Calculated properties

TiI_ad → Ti_ad + I_ad on TiN (100) (N/Ti termination) by rev-vdW-DF2 (remark: this method puts whole depositions too far uphill) => energy of reaction with all species adsorbed separately 0.89 eV
H-terminated Ge(110), neutral B atom on Ge's site, 1.36 nm² slab cell by RPBE//r2SCAN+rVV10 (remark: r2SCAN+rVV10 missed its lab check) => E_seg (layer 6 → top layer), negative if favorable -0.44 eV, segregation energy from the sixth atomic layer to the second atomic layer, negative if favourable -0.03 eV, E_seg(6→3), negative = favourable 0.00 eV, E_seg, 6th → 4th layer (negative if favorable) -0.01 eV, segregation energy from the sixth atomic layer to the top atomic layer, with that site's H gone to the gas as ½ H2 (negative if favourable) 0.35 eV
amorphous InGaZnO4 quenched at 270 K/ps, In atom (bonded to 6 O; 3.95 Å from the defect) at interstitial H (charge -1; as a hydroxyl; nearest metals Ga at 2.5 Å, Ga at 2.6 Å, Zn at 2.6 Å, In at 2.7 Å and Ga at 2.8 Å) by LAK on r2SCAN geometries (remark: such values missed their lab check, which had only other elements; a learned potential made the glass; it may ionize in a larger cell; metals trap two of the electrons, and in HSE06 such forms are almost never as stable as charge +1; includes a lasting rearrangement of the glass) => ¹¹⁵In quadrupolar coupling constant C_Q 181 MHz
Si-substituted wurtzite Al0.75Sc0.25N (cation-site fraction 6.25%) with compensating cation vacancies (cation-site fraction 2.08%), fully relaxed, single Al32Sc12Si3N48 SQS, single domain by GGA-PBEsol (remark: not checked against measurements) => piezoelectric modulus e33 2.36 C/m², piezoelectric modulus e31 -0.61 C/m², piezoelectric modulus e15 -0.29 C/m², effective e31 of a clamped film -1.88 C/m²
fluorine–vanadium neutral-atom pair in isolation, pair energy minus the sum of the isolated-atom energies, lowest state found by scalar-relativistic Hartree-Fock (remark: not checked against measurements) => pair potential V(r) at r = 1.5 Å -1.766 eV
hydroxylated α-Al2O3(0001) with 15.3 bridging OH/nm², reaction O-H* + O-BCl2* → (O)2BCl* + HCl (later ligand exchange; following O-H* + BCl3 → O-BCl2* + HCl; the grafted B is bonded to one O of the surface), 1.37 nm² slab cell by r2SCAN+rVV10 (remark: not checked against measurements) => reaction energy to the separated products 0.23 eV, reaction energy, final state = products on the surface before desorption -0.40 eV, energy required to desorb the gaseous product 0.63 eV
gaseous SbCl4, name: antimony tetrachloride by ωB97M-V without VV10//ωB97X-D3(BJ) (remark: not checked against measurements) => static electronic polarizability (α_xx + α_yy + α_zz)/3 15.8 Å3
clean Co(0001) surface versus an a-SiO2 surface with 4.1 OH groups per nm², initial uptake of MoOF4 with no inhibitor, precursor pressure at the surface 10 Pa by transition-state theory on r2SCAN+rVV10 (no better than guessing on published processes) (remark: this method missed its lab check on sticking probabilities; first steps on ideal surfaces, not a film's selectivity; one patch of a glass that a learned potential made; the slab has a lower form; this approach missed its lab check on selectivity; uptake on Co(0001) may be too high) => log10 of the uptake selectivity for Co(0001) over SiO2 (ratio of rates) at 250 °C 0.0
the gas-phase reaction AsMe2(SMe) → AsMe2 + SMe by ωB97M-V//PBE0-D3(BJ) (remark: not checked against measurements) => enthalpy of bond dissociation at 298 K 250.8 kJ/mol, ΔG_rxn at 298 K and 1 bar 204 kJ/mol, ΔG_rxn at 500 K and 1 bar 172 kJ/mol, ΔG_rxn at 700 K and 1 bar 140 kJ/mol
amorphous In-Ga-Zn oxide (In:Ga:Zn = 2:1:1), In atom (bonded to 6 O at 2.07 to 2.51 Å), defect-free, quenched sample 1 by LAK on r2SCAN geometries (remark: such values missed their lab check, which had only other elements; a learned potential made the glass; the sign means little, as η is near 1) => ¹¹⁵In quadrupolar coupling constant C_Q 221 MHz
Al substituting for Si at the coincidence interface of tetragonal MoSi2(110) with Ti-terminated TiN(111), 1 solute per 0.71 nm², 4:9 surface unit cell match, twist angle 0.1°, TiN strain 0.9% and 0.6% by r²SCAN (remark: not checked against measurements; an idealized interface, with no sites tried inside the TiN; the conductor would break within itself first) => E_seg^FS, substitutional solute from bulk MoSi2 to the MoSi2 fracture surface (negative = bound) -0.32 eV
a-Ga-Zn-O (cation ratio Ga:Zn = 2:1), O atom (bonded to 2 Ga and 1 Zn; 2.88 Å from the defect) at an O vacancy (charge 0; the missing O was bonded to 3 Ga; nearest metals Ga at 1.4 Å, Ga at 1.6 Å, Ga at 2.3 Å, Zn at 3.2 Å and Ga at 3.3 Å) by r²SCAN (remark: such values missed their lab check; a learned potential made the glass) => ¹⁷O quadrupole coupling constant (C_Q) 5.37 MHz, asymmetry parameter η of the electric field gradient tensor 0.68